Simulation summary

With DFT (r2SCAN), we obtain for CoNb4P (space group P4/mcc) (remark: metallic, and in good metals electrons carry most of the heat) an electronic thermal conductivity from the Wiedemann–Franz law at 300 K of 6.4 W m-1 K-1, a Pugh's ductility index (B/G) of 1.87, a longitudinal elastic wave velocity (v_l) of 6.54 km/s, a speed of sound (transverse waves) of 3.65 km/s, an average sound velocity of 4.06 km/s, a Debye temperature T_D of 484 K and a minimal lattice thermal conductivity (k_min) of 1.2 W m-1 K-1.
With r²SCAN+rVV10, we obtain for BiLaCa (space group I4/mmm) a wavelength of the dip in reflectivity of 670 nm and a R at the reflectance dip of 29 %.
Calculations on CrTbO4 (space group I4122) with r²SCAN+U yield a closest Cr–O contact distance of 1.69 angstrom and a closest Tb–O contact distance of 2.32 angstrom.
Calculations on Ag3Yb5 (space group I4/mcm) with DFT (r2SCAN) yield a mean Yb Bader volume of 22.3 Å3 and a mean Ag Bader volume of 35.4 Å3.
With r²SCAN+rVV10, we obtain for CrGeS3 (space group R-3) an elastic stiffness C11 of 153 GPa, an elastic stiffness C12 of 36.7 GPa, an elastic stiffness C13 of 13.6 GPa, an elastic stiffness C33 of 39.3 GPa, an elastic stiffness C44 of 10.0 GPa and an elastic stiffness C14 of 0.0 GPa.
Calculations on ThSr3S7 (space group Imm2) with hybrid DFT (HSE06) yield a computed band gap of 2.54 eV.
Calculations on Pd6ZrCa (space group P4/mmm) with DFT (r2SCAN) yield an absolute value of eQV_zz/h at the zirconium nucleus of 2.00 MHz and a highest Zr NQR frequency of 0.600 MHz.
With DFT (r2SCAN), we obtain for Al2Au3Cu (space group C2/m) a ρλ figure of merit along the worst transport axis of 15.1 ×10⁻¹⁶ Ω m².
With r²SCAN+rVV10, we obtain for the 193Ir Mössbauer spectrum of Ba5IrSb2 (space group Pnma) a δ(Ir) relative to metallic Ir of 2.68 mm/s.
With DFT (r2SCAN), we obtain for ThCe2Si6 (space group P6/mmm) a per-atom electron population of the occupied Ce(5d) states of 2.4, an occupied Ce 5d band center relative to the Fermi level of -2.78 eV, a per-atom electron population of the occupied Ce(4f) states of 1.1, an occupied Ce 4f band center relative to the Fermi level of -0.44 eV, a per-atom electron population of the occupied Th(6d) states of 2.9 and an occupied Th 6d band center relative to the Fermi level of -2.99 eV.
Calculations on La4C5 (space group Pbam) with DFT (r2SCAN) yield an enthalpy of formation of -0.30 eV/atom.
With r²SCAN+rVV10 shifted to the HSE06 gap, we obtain for AcSm2Rb3Te6 (space group C2/m) (remark: 4f levels left out) a computed optical absorption onset relative to E_g of 0.61 eV, a photon energy at which the direct absorption coefficient reaches 10 μm⁻¹ of 2.90 eV, an α_direct at λ = 589 nm of 0.00 per μm and an ideal solar conversion efficiency of a 0.5 micron thick PV cell without phonon-assisted absorption of 6.2 %.
With DFT (r2SCAN), we obtain for Al2Ga9Mg (space group P6/mmm) an imaginary part of the interband dielectric function at 0.5 eV of 370, an imaginary part of the interband dielectric function at 0.75 eV of 177, an imaginary part of the interband dielectric function at 1 eV of 82, an imaginary part of the interband dielectric function at 1.25 eV of 43, an imaginary part of the interband dielectric function at 1.5 eV of 27 and an imaginary part of the interband dielectric function at 2 eV of 14.
With r²SCAN + spin-orbit coupling, we obtain for TlNa3At4 (space group Cmmm) an energy separation of the spin-split valence bands of 0.00 meV, a valence-band spin-splitting coefficient α of 0.00 eV Å, a spin-orbit-induced spin splitting in the conduction band of 0.00 meV and a spin-splitting strength α in the conduction band of 0.00 eV Å.
With DFT (r2SCAN), we obtain for Rh2TaScSb2 (space group Pmn21) an enthalpy of formation of -0.91 eV/atom.
With r²SCAN+U shifted to the HSE06 gap, we obtain for U2(C2O4)F6·2H2O (space group C2/c) a long-wavelength index of refraction of 1.65, an electronic part of the relative permittivity (ε_el) of 2.72, a real refractive index (589 nm) of 1.67, a zero-frequency electronic birefringence Δn(0) of 0.162, a birefringence value (Δn) at λ = 589 nm of 0.174 and an Abbe value of 43.
With DFT (r2SCAN), we obtain for InZnPd6Ba2 (space group R-3) an imaginary part of the interband dielectric function at 0.5 eV of 58, an imaginary part of the interband dielectric function at 0.75 eV of 34, an imaginary part of the interband dielectric function at 1 eV of 37, an imaginary part of the interband dielectric function at 1.25 eV of 23, an imaginary part of the interband dielectric function at 1.5 eV of 19 and an imaginary part of the interband dielectric function at 2 eV of 13.
Calculations on Al2Au5Sr (space group Immm) with DFT (r2SCAN) yield a density of states at the Fermi energy including spin-orbit interaction of 0.35 per eV per atom.
Calculations on GaV4C2Sb (space group P-6m2) with DFT (r2SCAN) yield a d(log moment)/d(log volume) of 5.29 and a bulk modulus (K) of 160 GPa.
Calculations on In3Pt2Ti3 (space group P-62m) with DFT (r2SCAN) yield an enthalpy of formation of -0.64 eV/atom.
With r²SCAN+rVV10 shifted to the HSE06 gap, we obtain for ordered MgSe0.75S0.25 (space group R3m) a long-wavelength index of refraction of 2.06, an electronic part of the relative permittivity (ε_el) of 4.26, a real refractive index (589 nm) of 2.14, a zero-frequency electronic birefringence Δn(0) of 0.002, a birefringence value (Δn) at λ = 589 nm of 0.002 and an Abbe value of 20.
With DFT (r2SCAN), we obtain for ordered Hf0.5Ti0.5N (space group R-3m) a ħω_p of 6.98 eV, a Fermi-surface rms average of v_F of 7.12 ×10⁵ m/s, a bulk resistivity × electron mean free path of 7.51 ×10⁻¹⁶ Ω m², a minimum plasma energy ħω_p of 6.27 eV, an ω_p,max of 7.31 eV and a figure of merit ρλ along the optimal transport axis of 7.03 ×10⁻¹⁶ Ω m².
Calculations on Pd6HfY (space group P4/mmm) with DFT (r2SCAN) yield an unscreened Drude ħω_p of 3.94 eV, a minimum unscreened plasma energy over polarizations of 3.87 eV, a lowest plasmon energy of 9.38 eV, a solar absorptivity of the opaque material of 49 %, a luminous transmittance of a 10 nm thick film of 11 % and a width of the hyperbolic region of 0.00 eV.
Calculations on ZnPtBa6 (space group P-31c) with DFT (r2SCAN) yield an absolute value of eQV_zz/h at the zinc nucleus of 1.81 MHz and a highest Zn NQR frequency of 0.542 MHz.
Calculations on FeTaP2 (space group Pnma) with DFT (r2SCAN) yield an enthalpy of formation of -0.65 eV/atom.
Calculations on Os2FrO6 (space group Fd-3m) with DFT (r2SCAN) yield a mean Fr Bader volume of 36.4 Å3, a mean Os Bader volume of 10.2 Å3 and a mean O Bader volume of 12.5 Å3.
With DFT (r2SCAN), we obtain for CsH2AsO3S (space group Cm) a computed minimum direct band gap of 4.06 eV.
Calculations on YMg2Al6 (space group P6/mmm) with DFT (r2SCAN) yield an electric field gradient V_zz at Al of 2.26 ×10²¹ V/m², an EFG asymmetry parameter η at the Al site of 1, an absolute value of eQV_zz/h at the aluminum nucleus of 8.01 MHz and a highest Al NQR frequency of 2.12 MHz.
Calculations on C14H15NO3 (space group P21) with r²SCAN+rVV10 yield an energy above the ground-state hull of 213 meV atom⁻¹, a crystal binding energy relative to isolated atoms of 4.92 eV/atom and a density ρ of 1.36 g/cm^3.
With DFT (r2SCAN), we obtain for GaRuY (space group Pnma) a ρλ figure of merit along the worst transport axis of 24.7 ×10⁻¹⁶ Ω m².
Calculations on MoFr3F8 (space group I-42m) with r²SCAN+U yield a m_h (∥ ab) of 15 m0.
With DFT (r2SCAN), we obtain for PbSr4O6 (space group R-3c) a m_h (∥ ab) of 5.5 m0 and a m_h* (∥ c) of 5.0 m0.